1. 1T-HfS₂ (P-3m1, #164), scheme: MBD-FI, parts: layers: HSE06 without dispersion (on r2SCAN+D4's structures) exfoliation energy in HSE06 without a dispersion term -1.3 meV/Å²